Simulation summary

formula	case	method	remark	substitution energy (H taken from gaseous ½ H2, Al returned to solid Al) [eV]	segregation energy (from the like site 5.8 Å deep, negative if this site is favored) [eV]
Al-terminated RuAl(100) with one Al atom in the surface plane replaced by H	H sits at the side of the vacancy, whose formation is included	r2SCAN+rVV10 on rescaled rev-vdW-DF2 geometries	the same calculation in rev-vdW-DF2 missed its lab check on pure metals	1.96	-2.29